* S₂TlY (#166): r2SCAN with spin–orbit coupling undoped Seebeck coefficient with scattering by density of states (900 K) 888 μV/K
* Al₂Te₆Zn₃ (#146): r2SCAN with spin–orbit coupling undoped Seebeck coefficient with scattering by density of states (900 K) 481 μV/K
* NV (#109): r2SCAN with spin–orbit coupling (remark: The undoped crystal's own electrons and holes change the coefficient by 10 μV/K or more up to 10¹⁹ per cm³ at 300 K, up to 10²⁰ at 600 K and up to 10²⁰ at 900 K, and the second set's often at heavier doping and lower temperature too. Those values hang on the gap, and on giving electrons and holes the same relaxation time. r2SCAN usually makes a gap too narrow. HSE06 gives these bands a gap of 0.34 eV) undoped Seebeck coefficient with scattering by density of states (300 K) 148 μV/K, undoped Seebeck coefficient with scattering by density of states (600 K) 106 μV/K, undoped Seebeck coefficient with scattering by density of states (900 K) 86 μV/K
* CuPt₂S₄ (#10): HSE06 with spin–orbit coupling undoped Seebeck coefficient with scattering by density of states (600 K) -658 μV/K, undoped Seebeck coefficient with scattering by density of states (900 K) -391 μV/K
* SiTe₃Y (#162): r2SCAN with spin–orbit coupling (remark: The undoped crystal's own electrons and holes change the coefficient by 10 μV/K or more up to 10¹⁸ per cm³ at 900 K, and the second set's often at heavier doping and lower temperature too. Those values hang on the gap, and on giving electrons and holes the same relaxation time. r2SCAN usually makes a gap too narrow. HSE06 gives these bands a gap of 1.21 eV) undoped Seebeck coefficient with scattering by density of states (600 K) -164 μV/K, undoped Seebeck coefficient with scattering by density of states (900 K) -166 μV/K
* AgF (#194): r2SCAN with spin–orbit coupling (remark: The undoped crystal's own electrons and holes change the coefficient by 10 μV/K or more up to 10¹⁹ per cm³ at 300 K, up to 10²⁰ at 600 K and up to 10²¹ at 900 K, and the second set's often at heavier doping and lower temperature too. Those values, of which some even have their sign reversed, hang on the gap, and on giving electrons and holes the same relaxation time. r2SCAN usually makes a gap too narrow. HSE06 gives these bands a gap of 1.43 eV) undoped Seebeck coefficient with scattering by density of states (300 K) -243 μV/K, undoped Seebeck coefficient with scattering by density of states (600 K) -142 μV/K, undoped Seebeck coefficient with scattering by density of states (900 K) -114 μV/K
* Ag2CuAsS4 (I-4): HSE06 with spin–orbit coupling undoped Seebeck coefficient with scattering by density of states (900 K) -713 μV/K
* TeSe2 (R-3m): r2SCAN with spin–orbit coupling (remark: The undoped crystal's own electrons and holes change the coefficient by 10 μV/K or more up to 10¹⁹ per cm³ at 300 K, up to 10²⁰ at 600 K and up to 10²⁰ at 900 K, and the second set's often at heavier doping and lower temperature too. Those values, of which some even have their sign reversed, hang on the gap, and on giving electrons and holes the same relaxation time. r2SCAN usually makes a gap too narrow. HSE06 gives these bands a gap of 0.32 eV) undoped Seebeck coefficient with scattering by density of states (300 K) -266 μV/K, undoped Seebeck coefficient with scattering by density of states (600 K) -147 μV/K, undoped Seebeck coefficient with scattering by density of states (900 K) -105 μV/K